Computed values

We ran B3LYP-D4/C-PCM on neutral aqueous hydrolysis of Ga(OH)₂(H₂O)–AsH₂ (a cluster mimicking GaAs) at the Ga–As bond (no further explicit waters, etchant at 1 mol/L, hydrolysis) (remark: this method missed its lab check; the metal has fewer neighbors than in many solids, so may react far more easily than its film; the metal may hold too few waters; ωB97M-V's barriers on metals are below measured ones) and found that its Gibbs energy rise at 25 °C (between the two points that set ωB97M-V's barrier) is 85.6 kJ/mol. We ran HSE on Li7Ge2 [Cmmm] (r2SCAN structure, axes c < a < b) and found that its ballistic conductance per area (across the (111) plane) is 0.199 ×10¹⁵ S/m². When the gas-phase dissociative ionization e⁻ + CH2F2 → CHF2 + H⁺ + 2 e⁻ is calculated with B2GP-PLYP-D3(BJ)//ωB97X-D3(BJ) (remark: this method's mean absolute error is over its lab check's limit), the thermochemical threshold energy at 0 K is 17.79 eV. When the reaction Ir(MeCp)(cod)(g) + 14 (CH3)2NNH2(g) → Ir(s) + 14 CH3NCH2(g) + 14 HCN(g) + 47/2 H2(g) (cod: 1,5-cyclooctadiene) is calculated with CCSD(T) with measured sublimation enthalpies, the reaction enthalpy at 298 K is 17.04 eV. We ran GGA-PBEsol on monoclinic (P21/c) HfO2 with Mg on 3.12% of the cation sites and compensating vacancies on 1.56% of the O sites (clamped to the polar phase's (001) plane at -2% biaxial strain, in its own lowest orientation, one quasi-random Hf31MgO63 cell) (remark: not checked against measurements) and found that its energy relative to the polar Pca21 film is -48.0 meV per formula unit. When an In–H defect pair (In_Hf–Hᵢ) in monoclinic hafnia (charge 0, atom: O with 2 Hf at 2.01 to 2.03 Å and 1 In at 2.23 Å, 2.2 Å from the defect) is calculated with PBEsol ΔSCF on r²SCAN geometries (remark: such values missed their lab check), the core-level O 1s binding-energy shift (relative to the same site in the perfect crystal) is -0.33 eV and the core-level O 1s binding-energy shift (relative to the mean over O's sites in the perfect crystal) is -0.56 eV. When a Ru-for-Zn substitution in zincite (zinc oxide) (charge +1, spin 5/2, about C3v symmetry, nucleus: O with 3 Zn at 2.02 Å and 1 Ru at 2.05 Å, 2.05 Å from the atom with the most spin, mean of 4 alike) is calculated with r²SCAN on HSE06 geometries (remark: in a test radical the isotropic part was over 25% off the all-electron value), the isotropic ¹⁷O hyperfine coupling a is -20.1 MHz and the axial ¹⁷O hyperfine coupling b (A∥ = a + 2b) is -2.07 MHz. We ran r²SCAN on r²SCAN+rVV10 geometries on a C atom (in a molecule with no bond to the surface; bonded to 2 H and 2 C) of intact adsorbed (3-aminopropyl)triethoxysilane on amorphous SiO2 with 4.1 Si-CH3 per nm² (coverage 0.69 per nm²) (remark: one small patch, and a learned potential made the glass) and found that its Bader charge of C (ground state) is 0.05 e, its Bader charge of C (with the core hole, counting its charge) is -1.05 e and its adsorbate's gain of Bader electrons with the core hole (which overstates the charge transfer) is 0.06. When the F interstitial in corundum (aluminum oxide) (-1 charge state, excluding phonon scattering by free carriers, isotropic average) is calculated with HSE06 (partly with r²SCAN force constants) + T-matrix and Boltzmann transport (remark: the same calculation in r2SCAN missed its lab check on dopants that give free carriers; the defect's scattering is probably a little low), the threshold defect concentration (lowering the lattice thermal conductivity at 300 K by 10%) is 5.3e+19 cm⁻³. When a C atom (in C2H5Zn; bonded to 2 H, C and Zn) of the adsorbed product of the step O-H* + ZnEt2 → O-ZnEt* + C2H6 on amorphous InGaZnO4 with 6.9 OH per nm² (coverage 0.86 per nm²) is calculated with r²SCAN ΔSCF on r²SCAN+rVV10 geometries (remark: its lab check passed, but had no case like this; one small patch, and a learned potential made the glass; the surface is metastable, as it has a lower form; the product may have lower forms), the core-level C 1s binding energy (from the vacuum level of the adsorbate-free surface, calibrated to one measured line) is 288.65 eV. We ran rev-vdW-DF2 on the reaction Al(CH3CH(CH2)CH3)2* + TiCpCl3* → Al(CH3CH(CH2)CH3)2Cl* + TiCpCl2* on Al-terminated Al3Ti(110) (remark: the program warned about an electronic state) and found that its Ti-Cl distance in the transition state (breaking bond) is 3.23 Å, its Al-Cl distance in the transition state (forming bond) is 3.09 Å, its magnitude of the transition state's imaginary frequency (rigid slab) is 65 cm-1, its net Bader charge on the adsorbate in the transition state is -1.43 e and its zero-point correction to the forward barrier is 0.00 eV. When O vacancy in a-Ga₂O₃ (sample #7, 180 atoms) is calculated with r²SCAN + transition-state theory (remark: a learned potential made the glass; not checked against measurements; corrected for the glass's own relaxation), the log10 of the defect's diffusivity in cm²/s (charge +2, at 100 °C) is -21.5, the log10 of the defect's diffusivity in cm²/s (charge +2, at 200 °C) is -17.1, the log10 of the defect's diffusivity in cm²/s (charge +2, at 300 °C) is -14.3 and the log10 of the defect's diffusivity in cm²/s (charge +2, at 400 °C) is -12.4. When a system of two uncharged Tc atoms in free space (most stable electronic state found, E = 0 for the dissociated atoms) is calculated with scalar-relativistic PBE0 (remark: not checked against measurements), the interaction energy (0.3 Å apart) is 10913.5 eV, the interaction energy (0.35 Å apart) is 7465.7 eV, the interaction energy (0.4 Å apart) is 5234.6 eV, the interaction energy (0.45 Å apart) is 3676.5 eV, the interaction energy (0.5 Å apart) is 2664.7 eV and the interaction energy (0.6 Å apart) is 1510.0 eV. When gaseous ScHCl2 (name: dichlorohydridoscandium) is calculated with ωB97X-D3(BJ), the harmonic wavenumber (mode 1 of 6 in ascending order) is 95 cm-1, the harmonic wavenumber (mode 2 of 6 in ascending order) is 143 cm-1, the harmonic wavenumber (mode 3 of 6 in ascending order) is 399 cm-1, the harmonic wavenumber (mode 4 of 6 in ascending order) is 409 cm-1, the harmonic wavenumber (mode 5 of 6 in ascending order) is 564 cm-1 and the harmonic wavenumber (mode 6 of 6 in ascending order) is 1647 cm-1. We ran PBE0-D3(BJ) on the gas-phase reaction Cu(OMe) → CuH + HCHO (remark: not checked against measurements) and found that its activation enthalpy at 298 K (one step) is 104.7 kJ/mol and its activation entropy at 298 K and 1 bar (one step) is -9 J/(mol K). When the reaction Si(OH)(OtBu)3 → C12H27O4Si* + H* (by C-H scission; Si(OH)(OtBu)3 = tris(tert-butoxy)(hydroxy)silane) on bare W(110) (1.13 nm² cell) is calculated with RPBE//r²SCAN+rVV10 (remark: not checked against measurements), the reaction energy (from the separated reactants to the adsorbed products) is 1.20 eV.